{"formula": "a (111) superlattice of rock-salt MgO and BeO", "case": "4 and 2 cation planes in turn, stress-free, space group P1", "xc": "r2SCAN+rVV10", "remark": "not checked against measurements; the rock-salt cell is partly reconstructed; functionals give different space groups", "average Mg bond length [Å]": 2.079, "shortest Mg–ligand distance [Å]": 1.916, "ECoN(Mg)": 5.7, "maximum Mg displacement from the ideal position [Å]": 0.50, "average Be bond length [Å]": 1.637, "shortest Be–ligand distance [Å]": 1.467}
{"formula": "the 180° domain wall on (10-10) in wurtzite MgTe", "case": "the zigzag inversion boundary IDB*, at +3% biaxial strain across the polar axis", "xc": "r2SCAN+rVV10", "average bond length of Mg in the domain interior [Å]": 2.824, "average bond length of Mg at the domain wall [Å]": 2.824, "mean magnesium bond length at the transition state of the moving domain wall [Å]": 2.813}